DFT results

Calculations on an O atom (bonded to 1 In, 1 Ga and 1 Zn; 3.86 Å from the defect) at interstitial H (charge +1; as a hydroxyl; nearest metals Ga at 2.4 Å, In at 2.5 Å, Ga at 2.5 Å, Zn at 2.6 Å and Ga at 2.9 Å) in amorphous 2:2:1 indium-gallium-zinc oxide with DFT (r2SCAN) (remark: not checked against measurements; a learned potential made the glass; without the cell's charged background, about 0.2 eV higher per unit of positive charge; with the core hole its sign may differ) yield an initial-state O 1s binding-energy shift (relative to its element's mean in the defect-free film) of -0.35 eV and an initial-state O 1s binding-energy shift (relative to the same atom without the defect) of 0.11 eV.
Calculations on Si(111):H, one H on each top Si atom, after substituting Br for 0.9 H per nm² (simulation cell with a 1.15 nm² cross-section parallel to the surface) with r2SCAN+rVV10 yield a number of broken back bonds in the cell of 0.0.
Calculations on an isolated Rh adatom on TiN(111) with F adsorbed at full coverage on the would-be N sites of the next layer (including reactions with the surface) with RPBE (remark: the same calculation in r2SCAN+rVV10 missed its lab check; it reacts with the surface, and a lower structure may well be missing; an idealized termination) yield a binding energy against the free atom (positive if bound) of 1.59 eV.
With rev-vdW-DF2, we obtain for CH2CHI adsorbed on Pt(111) (remark: this method missed its lab check) an adsorption energy (negative if bound) of -2.21 eV and a formation energy (against CH4(g), HI(g) and H2(g)) of 0.66 eV.
With PBE0-D3(BJ), we obtain for the gas-phase reaction Co(MeCp)2 + NH3 → Co(MeCp)(NH2) + MeCpH (remark: not checked against measurements; a ground state's spin is unsure; the products need a change of spin; the barrier from the reactants' complex may be much higher) an activation enthalpy at 298 K (one step, from separated reactants) of 120.3 kJ/mol and an activation entropy at 298 K and 1 bar (one step, from separated reactants) of -149 J/(mol K).
Calculations on the reaction chain-C6* → CCCC* + C2* on Al/Sc-terminated Al3Sc(111) (chain-C6: a chain of bare carbon atoms) with RPBE//rev-vdW-DF2 yield an activation barrier from the adsorbed reactant of 1.54 eV.
Calculations on the etch step (*C)3CH + H2O(g) → (*C)3C(OH) + H2(g) (H2O replacing H) on diamond(111), with one H on each top C atom (simulation cell with a 0.88 nm² cross-section parallel to the surface) with r2SCAN+rVV10 (remark: this method missed its lab check on barriers) yield an activation barrier (from the adsorbed state) of 4.09 eV, a transition-state energy (relative to the separated reactants) of 3.97 eV, a reverse barrier (from the adsorbed products) of 3.19 eV and an overall barrier (largest rise from any state to a later one, desorption included) of 4.09 eV.
With scalar-relativistic PBE0, we obtain for an isolated pair of neutral Cl and Mn atoms (lowest electronic state found, relative to the separate atoms) (remark: not checked against measurements) an interaction energy (0.5 Å apart) of 849.5 eV, an interaction energy (0.6 Å apart) of 496.4 eV, an interaction energy (0.7 Å apart) of 291.8 eV, an interaction energy (0.8 Å apart) of 168.2 eV, an interaction energy (0.9 Å apart) of 101.4 eV and an interaction energy (1 Å apart) of 65.07 eV.
With PBE0-D3(BJ)//ωB97X-D3(BJ), we obtain for gaseous CO(OH)2 (name: carbonic acid) a vertical ionization energy of 11.46 eV and an adiabatic ionization energy of 10.95 eV.
With r2SCAN on HSE06 geometries, we obtain for C on O's site next to Si on Hf's site in monoclinic HfO2 (P21/c) (charge +1, spin 1/2, on the O site with 4 Hf at a mean 2.20 Å, about C1 symmetry, nucleus: O with 3 Hf at 2.06 to 2.14 Å, 2.7 Å from the atom with the most spin) (remark: this charge is never the stable one; in a test radical the isotropic part was over 25% off the all-electron value) an isotropic ¹⁷O hyperfine coupling a of -17.4 MHz and an axial ¹⁷O hyperfine coupling b (A∥ = a + 2b) of -4.07 MHz.
With r2SCAN ΔSCF on r2SCAN+rVV10 geometries, we obtain for a Cl atom (in ClH7HfN3Si; bonded to Si; accepting an H bond from N) of the adsorbed product of the step Hf-N-H* + SiH2Cl2 → Hf-N-SiH2Cl* + HCl (earlier: HfCl4 binds at N-H and loses Cl as HCl, then NH3 replaces the grafted group's Cl with NH2, releasing HCl (three times)) on NH2/NH-terminated β-Si3N4(0001) with 6.0 NH2 nm⁻² and 6.0 NH nm⁻² (θ = 0.67 nm⁻²) (remark: its lab check passed, but had no case like this; the product may have lower forms) a core-level Cl 2p3/2 binding energy (from the vacuum level of the adsorbate-free surface, calibrated to one measured line) of 200.96 eV.
Calculations on the reaction Ni(cyclo[CCHCHCHCH])(Cp)* → Ni(Cp)* + cyclo[CCHCHCHCH]* on Ni-terminated δ-Ni2Si(100) (axes b < a < c) with harmonic transition-state theory on rev-vdW-DF2 (remark: this method missed its lab check on barriers) yield a log10 of the forward rate constant in s⁻¹ (200 °C) of 7.0, a log10 of the forward rate constant in s⁻¹ (300 °C) of 8.1, a log10 of the forward rate constant in s⁻¹ (400 °C) of 8.8 and a log10 of the backward rate constant in s⁻¹ (300 °C, per site at unit coverages) of 12.9.
With HSE06-D3(BJ)//r2SCAN+rVV10, we obtain for tetrakis(dimethylamido)zirconium adsorbed on a full inhibitor layer of acetic acid (bound by AcOH + OH* → C2H3O2* + H2O; 3.4 per nm²) on OH-terminated amorphous SiO2 (4.1 OH nm⁻²) (cell footprint 1.45 nm²) (remark: not checked against measurements; one patch of a glass that a learned potential made; the slab has a lower form) a molecular adsorption energy (negative if bound) of -1.00 eV.
With PBE0-D3(BJ)//ωB97X-D3(BJ), we obtain for the gas-phase dissociative electron attachment e⁻ + SiCl2(OMe) → SiCl2 + OCH3⁻ (remark: not checked against measurements) a thermochemical threshold energy at 0 K of 1.62 eV.
Calculations on clean anatase TiO2(101) with adsorbed CH2F2 (0.86 intact molecules per nm²) with ωB97M-V//r2SCAN+rVV10 (remark: not checked against measurements) yield an adsorption energy (negative if bound) of -0.58 eV.
Calculations on a surface Ni atom (bonded to 4 Si, and to I of the adsorbate; 0.1 Å above the adsorbate-free surface's top heavy atom) beside reacted SiH2I2 (split into SiH2 (on Ni and Si), I (on Ni) and I (on Si)) on NiSi(010) (clean surface, Pnma indexing, b = shortest axis) (θ = 0.89 nm⁻²) with RPBE ΔSCF on r2SCAN+rVV10 geometries (remark: its lab check passed, but had no case like this; the thin slab distorts; the surface is metastable, as it has a lower form; its calibration, in a metal, may not carry over; other products may be lower) yield a core-level Ni 2p3/2 binding energy (from the Fermi level, calibrated to one measured line) of 852.87 eV.
Calculations on the reaction MoCl5 → MoCl4* + Cl* at a full inhibitor layer of 1-hexene (bound by BuCHCH2 → C6H11* + ½ H2; 3.4 per nm²), less one molecule per cell, on bare W(110) (1.48 nm² cell) with optB88-vdW//r2SCAN+rVV10 (remark: not checked against measurements; an unconfirmed saddle; the inhibitors move aside, over an unknown barrier) yield a transition-state energy (relative to the separated reactants) of -2.44 eV, an activation barrier (from the adsorbed state) of -0.01 eV and a shift of the transition-state energy by the inhibitor (inhibited less uninhibited surface, each at its best site) of 3.55 eV.
Calculations on the post-reactive complex for ZrF4 + SiH4 → Zr(SiH3)F3 + HF (silylation, gas phase) (multiplicity = 1) with ωB97X-D3(BJ) yield an entropy at 298 K and 1 bar relative to the separated reactants of -109.3 J/(mol K) and a total Hirshfeld charge on the first reactant's atoms of -0.09 e.
Calculations on interstitial As in alpha-Ga2O3 (R-3c) with DFT (r2SCAN) (remark: the guest may have taken a host atom's site) yield a distance from the As atom to its nearest neighbour, O (charge +5) of 1.78 Å.
Calculations on the gas-phase dissociation SO2⁻ → SO + O⁻ with ωB97M-V//ωB97X-D3(BJ) (remark: not checked against measurements) yield a dissociation energy at 0 K of 5.21 eV.
With harmonic transition-state theory on rev-vdW-DF2, we obtain for HCOOH* → CHOH* + O* on Mo(110) precovered with 8.9 Cl/nm² (1.12 nm² of surface per periodic cell) (remark: this method missed its lab check on clean surfaces' barriers; the layer rearranges into a higher form than its reference, and a lower one may exist; any barrier to entering the layer is left out) a log10 of the reaction probability per collision from the gas (300 °C, if the layer doesn't block it) of -7.5.
Calculations on Sn adatom on freestanding h-BN monolayer with a one-ring, six-atom pore, 6 rim atoms each bonded to one H with rev-vdW-DF2 on r2SCAN+rVV10 geometries (remark: not checked against measurements; assumes that the spin changes freely) yield a barrier to pass through the sheet from where it lands of 0.92 eV.
Calculations on a C atom (bonded to H and 2 C, and to Cu of the surface; one of 2 alike) of intact adsorbed MgCp2 on adsorbate-free Cu(111) (θ = 1.14 nm⁻²) with RPBE ΔSCF on r2SCAN+rVV10 geometries (remark: its lab check passed, but had no case like this; partly dissociated, with a bond stretched by over 18%; at best metastable, as a reacted form is lower) yield a core-level C 1s binding energy (from the Fermi level, calibrated to one measured line) of 283.79 eV.
With B2GP-PLYP-D3(BJ)//ωB97X-D3(BJ), we obtain for gaseous HfCl3(NEt2) (name: trichloro(diethylamido)hafnium) (remark: not checked against measurements) a vertical ionization energy of 8.99 eV, an adiabatic ionization energy of 8.37 eV, an adiabatic electron affinity of 0.52 eV and an anion vertical detachment energy of 1.47 eV.